Calculated properties

acid hydrolysis of the B–F bond in [B(OH)F2–F]⁻ by H3O⁺ in aqueous solution, dissociative reaction path, 1 M etchant, 3 added explicit waters
functional: B3LYP-D4/C-PCM
remark: this method missed its lab check; rough, as its top isn't a saddle
Gibbs free energy increase at 25 °C between the two points that define the ωB97M-V barrier: 65.2 kJ mol⁻¹

titanium nitride (No. 225), free-standing [100] NW (diameter 0.48 nm), 8 atoms/cell, cell formula Ti4N4
functional: r²SCAN
fraction of bulk bonds broken in the ideal cut (bond cutoff 2.54 Å): 33 %
fraction of undercoordinated atoms in the ideal bulk-cut structure: 100 %

gas-phase dissociative electron attachment e⁻ + BH2Et → BHEt⁻ + H
functional: CCSD(T)//ωB97X-D3(BJ)
remark: not checked against measurements; a ground state's spin is unsure
thermochemical threshold Eth(0 K): 4.20 eV

bare anatase TiO2(101), ordered monolayer of the amine C12H27N (R-NH2 → RNH2*, R = dodecyl), 3.45 molecules per nm², 2 per cell
functional: rev-vdW-DF2
number of gauche defects in the chains: 0 per cell
mean molecule–substrate bond count: 1 per molecule
average adsorbate–substrate bond length d(N–Ti): 2.30 Å

monoclinic HfO2 (P21/c), interstitial H, in its lowest form at each charge
functional: r²SCAN
remark: not checked against measurements
min eig(Pij), elastic dipole tensor, q = -1, EF − E_VBM = 0 (positive for expansion): -1.7 eV
median eigenvalue of Pij for q = -1 and EF = Ev (positive = lattice expansion): 3.5 eV
largest principal elastic dipole component, q = -1, Fermi level referenced to and set at the VBM (positive sign for lattice dilation): 9.3 eV

gas-phase dissociative ionization e⁻ + AlMe2(NEt2) → AlMe(NEt2) + CH3⁺ + 2 e⁻
functional: PBE0-D3(BJ)//ωB97X-D3(BJ)
remark: not checked against measurements
thermochemical threshold Eth(0 K): 13.41 eV

wurtzite GaN (P63mc), Pb on Ga's site, net spin 0 μB at charge +1 and 1 μB at charge 0
functional: r²SCAN
remark: this method missed its lab check
(0/+1) thermodynamic transition level above the valence band edge: 2.05 eV
(0/+1) thermodynamic transition level below the conduction band edge: 0.32 eV

an adlayer of NH on Al/Ru-terminated RuAl(110), 1.01 nm² cell
functional: rev-vdW-DF2
remark: the surface itself rearranges
eΦ at an adsorbate coverage of 13.8 per nm²: 2.90 eV
average Bader charge per adsorbate at a coverage of 13.8 nm⁻²: -1.09 e
eΦ at an adsorbate coverage of 15.8 per nm²: 3.62 eV
average Bader charge per adsorbate at a coverage of 15.8 nm⁻²: -1.17 e

reaction Mo(CH2CHCH2)Cp(CO)2* + H* → MoCp(CO)2* + CH3CHCH2* on Mo(321)
functional: harmonic transition-state theory on r²SCAN+rVV10//rev-vdW-DF2
remark: the same calculation in rev-vdW-DF2 missed its lab check on barriers; the saddle is only one stage's, and another may be higher; a lower path, on which other bonds change too, may exist; the barrier may be far too high, as the path may not begin at the reactant's lowest pose; DFT didn't follow the whole path
log10 of the site-normalized forward rate constant in s⁻¹ at unit coverages, 200 °C: -11.0
log10 of the site-normalized forward rate constant in s⁻¹ at unit coverages, 300 °C: -6.7
log10 of the site-normalized forward rate constant in s⁻¹ at unit coverages, 400 °C: -3.6
base-10 logarithm of the per-site reverse rate constant in s⁻¹ at 300 °C and unit coverages: -9.2

amorphous SiO2 surface bearing 4.1 OH groups per nm², reaction O-H* + O-WCl4* → (O)2WCl3* + HCl (later ligand exchange; following O-H* + WCl5 → O-WCl4* + HCl; the grafted W is bonded to one O and one OH of the surface), 1.45 nm² slab cell
functional: transition-state theory on RPBE//r²SCAN+rVV10
remark: r2SCAN+rVV10 missed its lab check on barriers; a higher saddle may lie on the way; a lower path may exist; one patch of a glass that a learned potential made; the products lie above the transition state
log k (base 10, s⁻¹), 100 °C: 6.4
log k (base 10, s⁻¹), 200 °C: 7.7
log k (base 10, s⁻¹), 300 °C: 8.5
log k (base 10, s⁻¹), 400 °C: 9.1

isolated system of one neutral copper atom and one neutral iridium atom, ΔE = E_pair − ΣE_atom, lowest electronic state identified
functional: scalar-relativistic CCSD(T)
remark: not checked against measurements; lacks spin-orbit coupling, which matters here
pair potential V(r) at r = 1 Å: 156.8 eV
pair potential V(r) at r = 1.1 Å: 96.02 eV
pair potential V(r) at r = 1.2 Å: 58.99 eV
pair potential V(r) at r = 1.3 Å: 36.22 eV
pair potential V(r) at r = 1.4 Å: 22.08 eV
pair potential V(r) at r = 1.5 Å: 13.20 eV

single-layer α-In2Se3, at -2% biaxial strain, in a form with sixfold metals and the middle anion centred (AbCaB), on the polar form's lattice
functional: r²SCAN+rVV10
remark: not checked against measurements
relative energy (polar phase set to zero): 11.00 meV per 5-atom cell

a-In–Ga–Zn–O with cation ratio In:Ga:Zn = 1:3:2, 11 O atoms (those within 4 Å of the defect) at interstitial H (charge -1; as H on metal; nearest metals Ga at 1.6 Å, Ga at 2.5 Å, Zn at 2.8 Å, Zn at 2.9 Å and Zn at 3.4 Å)
functional: r²SCAN
remark: not checked against measurements; a learned potential made the glass; usually not the lowest form at this charge; includes a lasting rearrangement of the glass; without the cell's charged background, about 0.2 eV higher per unit of positive charge
site-averaged initial-state O 1s CLBE shift relative to the same sites without the defect: -0.12 eV

SO2H2⁻(g) → HSO2⁻(g) + H(g)
functional: ωB97M-V//ωB97X-D3(BJ)
remark: not checked against measurements; the ion is at best metastable; a dipole-bound anion wouldn't show in this basis
dissociation energy D_0: 0.28 eV

α-Al2O3 (R-3c), N on O's site next to a vacancy of O, charge -1, C1 symmetry, local vibrational mode: the only one
functional: r²SCAN
kinetic energy distribution (KED) fraction for the N atom in the defect: 0.74
fraction of the mode's kinetic energy on one Al atom 1.82 Å from the defect N atom: 0.07
fraction of the mode's kinetic energy on one Al atom 1.84 Å from the defect N atom: 0.03
tilt of the defect N atom's oscillation direction away from the c-axis: 46 degrees

single adsorbed Cu atom on Cu(111) surface-alloyed with Mg to 25% of the top layer
functional: r²SCAN+rVV10
remark: the added element's arrangement is assumed
shortest adatom–Cu bond length at the saddle point of the hop with the lowest activation energy: 2.21 Å
adatom height at the transition state of the easiest hop, relative to the clean surface's outermost atom: 1.35 Å
QTAIM (Bader) charge at the saddle point of the lowest-barrier hop: -0.36 e
absolute value of the Hirshfeld-projected spin moment on the adatom, easiest-hop TS: 0.00 Bohr magnetons

shorted FeCAP made of (001)-oriented Pca21 Hf0.5Zr0.5O2 and Mo(110) electrodes, 8 cation planes thick, ordered alloy, bcc Mo strained to fit the film, abrupt single-domain model, polarization counted from cubic fluorite, with 1 O added for each outermost cation at its top interface
functional: PBEsol on r²SCAN+rVV10 geometries
remark: not checked against measurements
shift in the average of the top and bottom electron barriers on switching the polarization from down to up: -0.06 eV
energy asymmetry between the polar states, E(Pup) − E(P_down): -0.31 J m-2

a-In–Ga–Zn–O with cation ratio In:Ga:Zn = 1:1:4, Zn atom (bonded to 4 O; 3.38 Å from the defect) at an O vacancy (charge +2; the missing O was bonded to 1 In, 1 Ga and 1 Zn; nearest metals In at 2.2 Å, Zn at 2.3 Å, Ga at 2.8 Å, Zn at 3.1 Å and Zn at 3.4 Å)
functional: r²SCAN
remark: such values missed their lab check; a learned potential made the glass
⁶⁷Zn C_Q: -11.9 MHz
electric-field-gradient (EFG) asymmetry η: 0.72

Pt5TlSi (P4/mmm), r2SCAN structure
functional: GGA-PBEsol
G/A (ballistic) across (001): 0.453 ×10¹⁵ S/m²
G/A (ballistic) across (100): 0.557 ×10¹⁵ S/m²
G/A (ballistic) across (110): 0.555 ×10¹⁵ S/m²
G/A (ballistic) across (101): 0.546 ×10¹⁵ S/m²
G/A (ballistic) across (111): 0.557 ×10¹⁵ S/m²

aluminum (No. 225), isolated 1.15 nm thick (111) slab, 5 layers of atoms, upper face decorated with ordered chlorine adatoms at an areal density of 7.3 nm⁻²
functional: r²SCAN
N(EF) per atom of the conductor: 0.363 states/(eV atom)

gas-phase reaction GaH2(NEtMe) → GaH + HNEtMe
functional: transition-state theory on PBE0-D3(BJ)
remark: not checked against measurements
common logarithm of the unimolecular rate coefficient in the high-pressure limit (s⁻¹), 200 °C: -13.2
common logarithm of the unimolecular rate coefficient in the high-pressure limit (s⁻¹), 300 °C: -8.6
common logarithm of the unimolecular rate coefficient in the high-pressure limit (s⁻¹), 400 °C: -5.3

wurtzite Al0.67Sc0.33N doped with 8.33% Ga on the cation sites, (0001) film, εxx = εyy = 0%, single SQS cell (Al28Sc16Ga4N48)
functional: r²SCAN+rVV10
remark: this method missed its lab check
basal-plane high-frequency permittivity ε∞,11, 3 ∥ c: 5.06
high-frequency dielectric constant parallel to the c axis: 5.30

HfN (Fm-3m), randomly placed Mo atoms on Hf sites, 2.9 per 100 lattice sites, or 6% of the Hf sites, atoms at rest, averaged over directions
functional: LDA + Kubo-Greenwood on PBEsol geometries
remark: not checked against measurements
residual (zero-temperature) resistivity: 26.0 μΩ·cm
ρ_res/c (c = defect concentration): 9.0 μΩ cm per % of sites

beta-Ga2O3 (C2/m), C on O's site next to Mg on Ga's site, in its lowest form at each charge
functional: DD-r²SCAN
remark: not checked against measurements
Ω_rel at q = 0: 5.8 Å³